Simulation summary

| Crystal | Symmetry | System | expt. | Method | Result |
|---|---|---|---|---|---|
| Ca3GaN | Pm-3m | (111) surface | - | r²SCAN | work function 3.5 eV |
| Sc25Pt4Au21Sn21Sb4 | R3m | - | - | r2SCAN+rVV10 | shear modulus 53 GPa; Young's modulus 136 GPa |
| V2O5 | Pnma | - | V2O5 (Pmmn): thermal conductivity 4.4 W/(m K) (298 K) | Boltzmann equation in r2SCAN+rVV10 | share of the lattice thermal conductivity that is tunnelling between modes at 300 K by the Boltzmann equation in r2SCAN 10.31 %; ratio of the best direction's lattice thermal conductivity to the worst's at 300 K by the Boltzmann equation in r2SCAN 4.70; lattice thermal conductivity in r2SCAN with dispersion forces at 300 K in the worst direction 1.60 W/(m K); mean width of the phonons, as a share of their frequency, in r2SCAN with dispersion forces at 300 K 2.6 %; mean lattice thermal conductivity at 300 K by the Boltzmann equation in r2SCAN 3.94 W/(m K) |
| Sc₂PoS₂ | Immm | - | - | HSE06 | calculated least direct gap 1.60 eV |
| CoO2 | Pbcn | - | - | r²SCAN | density 6.02 g/cm³; energy above competing phases 19 meV/atom; cohesive energy 4.57 eV/atom; states at Fermi level 0.18 per eV per atom |
| Pa2BeB10 | Cmmm | - | - | r2SCAN, harmonic | lowest optical phonon at Γ (negative if imaginary) by r2SCAN 104 cm⁻¹; highest phonon at Γ without the LO shift by r2SCAN 1286 cm⁻¹; lowest phonon among the waves that double the cell (negative if imaginary) by r2SCAN 82 cm⁻¹; most imaginary phonon (negative, or 0 if there is none) by r2SCAN 0 cm⁻¹; top of the phonon spectrum by r2SCAN 1286 cm⁻¹; mean phonon frequency by r2SCAN 569 cm⁻¹ |
| Mn2Ge | Pnma | - | - | r²SCAN | bulk modulus 72 GPa |
| AlLi₂BTe₄ | Pc | - | - | B3LYP | magnetic moment 0.0 μB per atom |